First-principles data

amorphous-phase InGaZnO<sub>4</sub>, nearest metal to an H on metal at an O vacancy holding two H (charge 0) by LAK on r²SCAN geometries (remark: such values missed their lab check, which had only other elements; a learned potential made the glass; some sites include a lasting rearrangement of the glass) -> mean abs(C_Q) of ¹¹⁵In over 8 sites where the atom is In 339 MHz, ¹¹⁵In nuclear quadrupole coupling constant C_Q (absolute value, minimum over 8 indium sites) 151 MHz, largest absolute ¹¹⁵In quadrupole coupling constant C_Q among 8 sites where the atom is In 561 MHz, standard deviation (1σ) of the magnitude of the ¹¹⁵In quadrupolar coupling constant C_Q over 8 In sites 131 MHz